LDA on r2SCAN+rVV10 geometries gives a substrate-free ultrathin film of anatase-type TiO2 (parent space group I41/amd, (101) orientation, 6 cation layers) (2×1 cell, bare, doped with 2 Ga for Ti and 1 O vacancy per 39 Å² cell, dopants in the second cation layer) (remark: the same calculation in r2SCAN+rVV10 missed its lab check) a segregation energy of Ga from the film's middle, negative if favorable of -0.005 eV per Ga.

r2SCAN+rVV10 gives an unsupported (0001) slab of corundum-type α-Al2O3 (space group R-3c) containing 7 cation layers (indexed on a 4.8 × 4.8 × 13.0 Å cell, 2×2 cell, bare, doped with 1 Ga for Al per 78 Å² cell, dopants in the outermost cation layer) (remark: this method missed its lab check) a segregation energy of Ga from the film's middle, negative if favorable of -0.525 eV per Ga.